Hafnium substituting for carbon in 4H-SiC (4H, 1×10²⁰ cm⁻³ of neutral Hf_C(h), relaxed off-center, Hf_i–V_C-like, RTA at 300 K) was studied in PBEsol (partly with r2SCAN force constants) + T-matrix and Boltzmann transport (remark: the same calculation in r2SCAN missed its lab check; from a small supercell, whose images affect the defect strongly; rough, as it relaxed to another structure than r2SCAN's; that move may be an artifact of one k-point; rough, as its distortion may be an artifact of one k-point), where its phonon frequency f_50 at 50% of the accumulated κph equals 5.0 THz and its MFP at the 50% point of the phonon thermal conductivity accumulation function equals 50 nm.
Interstitial F in diamond cubic Si in Fd-3m (charge -1, no free-carrier scattering, 1e20 defects/cm³, 300 K, relaxation-time approximation) was studied in PBEsol (partly with r2SCAN force constants) + T-matrix and Boltzmann transport (remark: the same calculation in r2SCAN missed its lab check on dopants that give free carriers), where its phonon frequency f_50 at 50% of the accumulated κph equals 1.6 THz and its MFP at the 50% point of the phonon thermal conductivity accumulation function equals 1500 nm.
A substitutional vanadium dopant in cubic diamond (C) (1E20 defects/cm3 of charge +1, V relaxes away from the ideal site, no phonon scattering by carriers, single-mode RTA, 300 K) was studied in PBEsol (partly with r2SCAN force constants) + T-matrix and Boltzmann transport (remark: the same calculation in r2SCAN missed its lab check on dopants that give free carriers; from a small supercell, whose images affect the defect strongly), where its phonon frequency f_50 at 50% of the accumulated κph equals 5.1 THz and its MFP at the 50% point of the phonon thermal conductivity accumulation function equals 1800 nm.
Within PBEsol (partly with r2SCAN force constants) + T-matrix and Boltzmann transport, arsenic substituting for oxygen in sapphire (Al₂O₃) (q = +5, As relaxed off-site to a vacancy–interstitial-like geometry, no electron–phonon scattering, defect density 1e20 cm⁻³, T = 300 K, relaxation time approximation) (remark: the same calculation in r2SCAN missed its lab check on dopants that give free carriers; the defect's scattering is probably a little low; rough, as an atom is too loosely held to be harmonic) is found to have a phonon frequency f_50 at 50% of the accumulated κph of 4.6 THz and a MFP at the 50% point of the phonon thermal conductivity accumulation function of 23 nm.
Within PBEsol (partly with r2SCAN force constants) + T-matrix and Boltzmann transport, yttrium substituting for zinc in ZnInGaO₄ in R3m (ordered model, q = +1, n_def = 1×10²⁰ cm⁻³, T = 300 K, BTE-RTA without phonon-carrier scattering) (remark: the same calculation in r2SCAN missed its lab check on dopants that give free carriers; the defect's scattering is probably a little low; the real, disordered material conducts heat much less well) is found to have a phonon frequency f_50 at 50% of the accumulated κph of 1.4 THz and a MFP at the 50% point of the phonon thermal conductivity accumulation function of 210 nm.
Within HSE06 (partly with r2SCAN force constants) + T-matrix and Boltzmann transport, Fe on Ga's site in β-Ga2O3 in C2/m (octahedral Ga site, neutral, 5 unpaired electrons, 1e20 defects/cm³, 300 K, relaxation-time approximation) (remark: the same calculation in r2SCAN missed its lab check; leaves out scattering by the defect's spin or reorientation; the change in the bonds probably reaches beyond the atoms calculated) is found to have a phonon frequency f_50 at 50% of the accumulated κph of 2.3 THz and a MFP at the 50% point of the phonon thermal conductivity accumulation function of 75 nm.
Interstitial Li in MgO in Fm-3m (charge +1, no free-carrier scattering, 1e20 defects/cm³, 300 K, relaxation-time approximation) was studied in HSE06 (partly with r2SCAN force constants) + T-matrix and Boltzmann transport (remark: the same calculation in r2SCAN missed its lab check on dopants that give free carriers; the defect's scattering is probably a little low), where its phonon frequency f_50 at 50% of the accumulated κph equals 5.5 THz and its MFP at the 50% point of the phonon thermal conductivity accumulation function equals 39 nm.
Within PBEsol (partly with r2SCAN force constants) + T-matrix and Boltzmann transport, hydrogen substituting for phosphorus in zincblende AlP in F4̄3m (1E20 defects/cm3 of charge +2, H relaxes away from the ideal site, no phonon scattering by carriers, single-mode RTA, 300 K) (remark: the same calculation in r2SCAN missed its lab check on dopants that give free carriers; the defect's scattering is probably a little low) is found to have a phonon frequency f_50 at 50% of the accumulated κph of 1.7 THz and a MFP at the 50% point of the phonon thermal conductivity accumulation function of 260 nm.